We ran r2SCAN with HSE06 band edges on a H interstitial in monoclinic Ba$_2$BiSbO$_6$ [C2/m, #12] (defect formation energy minimized over growth conditions) and found that its defect formation energy E^f for a mid-gap Fermi level is 1.03 eV.

We ran r2SCAN with HSE06 band edges on a Hf antisite on the Ti site in triclinic CaHfTi$_2$O$_7$ [P$\bar{1}$, #2] (Wyckoff position 2i (0.08, 0.48, 0.25), at the chemical potential limit that most favours the defect) (remark: further charges may be stable) and found that its defect formation energy E^f for a mid-gap Fermi level is 0.43 eV.

We ran r2SCAN with HSE06 band edges on a Nb dopant on a Mo site in double perovskite Ba$_2$ZnMoO$_6$ (defect formation energy minimized over growth conditions) and found that its defect formation energy E^f for a mid-gap Fermi level is 0.31 eV.

We ran r2SCAN with HSE06 band edges on a Na antisite on the Cd site in monoclinic Na$_3$Cd$_2$AsO$_6$ [C2/m, #12] (defect formation energy minimized over growth conditions) (remark: further charges may be stable) and found that its defect formation energy E^f for a mid-gap Fermi level is 0.19 eV.

We ran r2SCAN with HSE06 band edges on a Cl dopant on an O site in rhombohedral Ba$_3$W$_2$O$_9$ [R$\bar{3}$c, #167] (site 18e, (x, y, z) = (0.85, 0, 0.25), μ limit with the lowest defect E$_{form}$) (remark: further charges may be stable) and found that its defect formation energy E^f for a mid-gap Fermi level is 1.10 eV.

We ran r2SCAN with HSE06 band edges on Sb on Ge's site in Pb3GeO5 [P21] (in the growth that favours it most) and found that its defect formation energy E^f for a mid-gap Fermi level is 0.81 eV.

We ran r2SCAN with HSE06 band edges on a N dopant on an O site in orthorhombic HfO$_2$ [Pca2$_1$, #29] (lattice site 4a (0.13 0.43 0.36), growth environment most favourable for its incorporation) (remark: further charges may be stable) and found that its defect formation energy E^f for a mid-gap Fermi level is 1.50 eV.

We ran r2SCAN with HSE06 band edges on a F dopant on an O site in rhombohedral TiNb$_3$O$_6$ [R$\bar{3}$, #148] (Wyckoff site 18f, x = 0.08, y = 0.24, z = 0.17, optimal growth conditions for forming this defect) (remark: further charges may be stable) and found that its defect formation energy E^f for a mid-gap Fermi level is 0.32 eV.

When a Cl dopant on an O site in monoclinic Ga$_4$TiO$_8$ [C2/m, #12] (Wyckoff position 4i (0.44, 0, 0.08), at the chemical potential limit that most favours the defect) is calculated with r2SCAN with HSE06 band edges (remark: further charges may be stable), the defect formation energy E^f for a mid-gap Fermi level is -0.39 eV.

When a Nb dopant on a Mo site in monoclinic ZnMo$_2$O$_7$ [P2$_1$, #4] (lattice site 2a (0.39 0.62 0.34), growth environment most favourable for its incorporation) is calculated with r2SCAN with HSE06 band edges (remark: further charges may be stable), the defect formation energy E^f for a mid-gap Fermi level is 1.61 eV.

We ran r2SCAN+rVV10 with HSE06 band edges on Mn on Nb's site in K3NbSe4 [Pnma] (in the growth that favours it most) (remark: further charges may be stable) and found that its defect formation energy E^f for a mid-gap Fermi level is 0.77 eV.

When substitutional Al in open-framework Si (Si24) [Cmcm, #63] (Wyckoff site 8f, x = 0, y = 0.43, z = 0.16, optimal growth conditions for forming this defect) is calculated with r2SCAN with HSE06 band edges, the defect formation energy E^f for a mid-gap Fermi level is 0.72 eV.

When an In self-interstitial in orthorhombic In$_2$O$_3$ [Pbcn, #60] (defect formation energy minimized over growth conditions) is calculated with r2SCAN with HSE06 band edges (remark: further charges may be stable), the defect formation energy E^f for a mid-gap Fermi level is 0.30 eV.

We ran r2SCAN with HSE06 band edges on a Pb antisite on the Zr site in tetragonal ordered PbZr$_{0.25}$Ti$_{0.75}$O$_3$ [I4mm, #107] (defect formation energy minimized over growth conditions) and found that its defect formation energy E^f for a mid-gap Fermi level is 0.84 eV.

When Hf vacancy in Ba3Hf2O7 [I4/mmm] (in the growth that favours it most) is calculated with r2SCAN with HSE06 band edges, the defect formation energy E^f for a mid-gap Fermi level is 1.46 eV.

When an Al dopant on a Ti site in trigonal Ti$_2$SnO$_6$ [P$\bar{3}$1m, #162] (defect formation energy minimized over growth conditions) is calculated with r2SCAN with HSE06 band edges (remark: further charges may be stable), the defect formation energy E^f for a mid-gap Fermi level is 0.79 eV.